{"compound": "tetragonal NiCuZn₅", "space_group": "#123", "method": "DFT (r2SCAN)", "shear modulus G [GPa]": 28.1, "Young's modulus of elasticity [GPa]": 77.7, "Poisson ratio": 0.38, "calculated density [g/cm³]": 7.73, "bulk modulus (K) [GPa]": 111, "elastic anisotropy index Aᵁ": 6.8}
{"compound": "monoclinic Mg₈RhAu₂", "space_group": "#12", "method": "DFT (r2SCAN)", "shear modulus G [GPa]": 27.6, "Young's modulus of elasticity [GPa]": 72.2, "Poisson ratio": 0.31, "calculated density [g/cm³]": 5.50, "bulk modulus (K) [GPa]": 62.8, "elastic anisotropy index Aᵁ": 0.82}
{"compound": "orthorhombic Na₂SbF₅", "space_group": "#19", "method": "DFT (r2SCAN)", "shear modulus G [GPa]": 12.6, "Young's modulus of elasticity [GPa]": 31.6, "Poisson ratio": 0.25, "calculated density [g/cm³]": 3.59, "bulk modulus (K) [GPa]": 20.9, "elastic anisotropy index Aᵁ": 0.21, "experiment": "density = 3.541 g/cm³ (orthorhombic, X-ray)"}
{"compound": "monoclinic PdAu₂Sn₂Sb₂", "space_group": "#12", "method": "DFT (r2SCAN)", "shear modulus G [GPa]": 27.3, "Young's modulus of elasticity [GPa]": 74.1, "Poisson ratio": 0.36, "calculated density [g/cm³]": 10, "bulk modulus (K) [GPa]": 84.9, "elastic anisotropy index Aᵁ": 0.82}
{"compound": "orthorhombic Ag(AsF₆)F", "space_group": "#74", "method": "DFT (r2SCAN)", "shear modulus G [GPa]": 5.9, "Young's modulus of elasticity [GPa]": 15.1, "Poisson ratio": 0.29, "calculated density [g/cm³]": 3.80, "bulk modulus (K) [GPa]": 7.6, "elastic anisotropy index Aᵁ": 6.9}
{"compound": "orthorhombic Sc₄AgS₂", "space_group": "#63", "method": "DFT (r2SCAN)", "shear modulus G [GPa]": 46.5, "Young's modulus of elasticity [GPa]": 119, "Poisson ratio": 0.28, "calculated density [g/cm³]": 4.19, "bulk modulus (K) [GPa]": 90.1, "elastic anisotropy index Aᵁ": 0.58}
{"compound": "trigonal BaRhAsO₆", "space_group": "#149", "method": "DFT (r2SCAN)", "shear modulus G [GPa]": 43.5, "Young's modulus of elasticity [GPa]": 115, "Poisson ratio": 0.32, "calculated density [g/cm³]": 5.31, "bulk modulus (K) [GPa]": 100, "elastic anisotropy index Aᵁ": 1.4}
{"compound": "rhombohedral Ti₂Rh₂In₃", "space_group": "#166", "method": "DFT (r2SCAN)", "shear modulus G [GPa]": 41.7, "Young's modulus of elasticity [GPa]": 112, "Poisson ratio": 0.35, "calculated density [g/cm³]": 8.40, "bulk modulus (K) [GPa]": 121, "elastic anisotropy index Aᵁ": 0.74}
{"compound": "orthorhombic BaZnTe₂O₇", "space_group": "#40", "method": "DFT (r2SCAN)", "shear modulus G [GPa]": 43.5, "Young's modulus of elasticity [GPa]": 112, "Poisson ratio": 0.29, "calculated density [g/cm³]": 6.03, "bulk modulus (K) [GPa]": 79.8, "elastic anisotropy index Aᵁ": 1.4}
{"compound": "monoclinic TiWO₄", "space_group": "#10", "method": "r2SCAN+U", "shear modulus G [GPa]": 100, "Young's modulus of elasticity [GPa]": 264, "Poisson ratio": 0.32, "calculated density [g/cm³]": 7.41, "bulk modulus (K) [GPa]": 242, "elastic anisotropy index Aᵁ": 1.7}
{"compound": "rhombohedral ordered Ba₁.₅Sr₀.₅YSbO₆", "space_group": "#146", "method": "DFT (r2SCAN)", "shear modulus G [GPa]": 66.4, "Young's modulus of elasticity [GPa]": 172, "Poisson ratio": 0.30, "calculated density [g/cm³]": 6.25, "bulk modulus (K) [GPa]": 142, "elastic anisotropy index Aᵁ": 0.10}
{"compound": "tetragonal BaPt₂GaSi", "space_group": "#129", "method": "DFT (r2SCAN)", "shear modulus G [GPa]": 16.5, "Young's modulus of elasticity [GPa]": 46.9, "Poisson ratio": 0.42, "calculated density [g/cm³]": 10.2, "bulk modulus (K) [GPa]": 101, "elastic anisotropy index Aᵁ": 14}
{"compound": "trigonal CaAl₂Ge₂O₈", "space_group": "#147", "method": "DFT (r2SCAN)", "shear modulus G [GPa]": 42.1, "Young's modulus of elasticity [GPa]": 111, "Poisson ratio": 0.32, "calculated density [g/cm³]": 3.43, "bulk modulus (K) [GPa]": 99.5, "elastic anisotropy index Aᵁ": 0.46}
{"compound": "monoclinic SiS₂", "space_group": "#14", "method": "r2SCAN+rVV10", "shear modulus G [GPa]": 11.0, "Young's modulus of elasticity [GPa]": 27.6, "Poisson ratio": 0.26, "calculated density [g/cm³]": 2.23, "bulk modulus (K) [GPa]": 16.8, "elastic anisotropy index Aᵁ": 6.7, "experiment": "SiS2 (Ibam): density = 2020 kg/m³ (298 K)"}
{"compound": "orthorhombic TiPtZn", "space_group": "#63", "method": "DFT (r2SCAN)", "shear modulus G [GPa]": 53.7, "Young's modulus of elasticity [GPa]": 146, "Poisson ratio": 0.36, "calculated density [g/cm³]": 11.1, "bulk modulus (K) [GPa]": 171, "elastic anisotropy index Aᵁ": 1.6}
{"compound": "orthorhombic VCoAs", "space_group": "#62", "method": "DFT (r2SCAN)", "shear modulus G [GPa]": 107, "Young's modulus of elasticity [GPa]": 266, "Poisson ratio": 0.24, "calculated density [g/cm³]": 7.95, "bulk modulus (K) [GPa]": 171, "elastic anisotropy index Aᵁ": 0.08}
{"compound": "monoclinic Rh₂SnSb", "space_group": "#11", "method": "DFT (r2SCAN)", "shear modulus G [GPa]": 67.1, "Young's modulus of elasticity [GPa]": 174, "Poisson ratio": 0.30, "calculated density [g/cm³]": 9.99, "bulk modulus (K) [GPa]": 141, "elastic anisotropy index Aᵁ": 0.60}
{"compound": "monoclinic Fe₃Ni", "space_group": "#10", "method": "DFT (r2SCAN)", "shear modulus G [GPa]": 82.0, "Young's modulus of elasticity [GPa]": 215, "Poisson ratio": 0.31, "calculated density [g/cm³]": 8.16, "bulk modulus (K) [GPa]": 187, "elastic anisotropy index Aᵁ": 1.3}
{"compound": "tetragonal Ni₉RhPt₂", "space_group": "#123", "method": "DFT (r2SCAN)", "shear modulus G [GPa]": 96.6, "Young's modulus of elasticity [GPa]": 253, "Poisson ratio": 0.31, "calculated density [g/cm³]": 12, "bulk modulus (K) [GPa]": 222, "elastic anisotropy index Aᵁ": 0.45}
{"compound": "La2NTe", "space_group": "Cccm", "method": "r2SCAN+rVV10", "shear modulus G [GPa]": 28.0, "Young's modulus of elasticity [GPa]": 70.3, "Poisson ratio": 0.25, "calculated density [g/cm³]": 6.14, "bulk modulus (K) [GPa]": 46.9, "elastic anisotropy index Aᵁ": 0.49}
{"compound": "tetragonal Sc₃Pd₄Al", "space_group": "#139", "method": "DFT (r2SCAN)", "shear modulus G [GPa]": 35.1, "Young's modulus of elasticity [GPa]": 96.6, "Poisson ratio": 0.38, "calculated density [g/cm³]": 7.20, "bulk modulus (K) [GPa]": 130, "elastic anisotropy index Aᵁ": 0.22}
{"compound": "monoclinic Hf₂ZrNi₂Pd₂Sb₄", "space_group": "#6", "method": "DFT (r2SCAN)", "shear modulus G [GPa]": 41.4, "Young's modulus of elasticity [GPa]": 111, "Poisson ratio": 0.34, "calculated density [g/cm³]": 9.64, "bulk modulus (K) [GPa]": 113, "elastic anisotropy index Aᵁ": 0.36}
{"compound": "tetragonal Sc₂HfSi₂", "space_group": "#127", "method": "DFT (r2SCAN)", "shear modulus G [GPa]": 71.7, "Young's modulus of elasticity [GPa]": 176, "Poisson ratio": 0.23, "calculated density [g/cm³]": 5.70, "bulk modulus (K) [GPa]": 103, "elastic anisotropy index Aᵁ": 0.74}
{"compound": "hexagonal Hf₄AlC₂Se", "space_group": "#187", "method": "DFT (r2SCAN)", "shear modulus G [GPa]": 120, "Young's modulus of elasticity [GPa]": 285, "Poisson ratio": 0.19, "calculated density [g/cm³]": 10.8, "bulk modulus (K) [GPa]": 154, "elastic anisotropy index Aᵁ": 0.01}